DFT results

crystal	theory	work per unit area to separate the interface into two free surfaces [J m⁻²]	shortest film–substrate distance [angstrom]	potential step due to the interface dipole [eV]
F-43m CuI(100) on Pm-3m BaSnO3(100), fit 2	r2SCAN+rVV10	0.752	1.90	0.398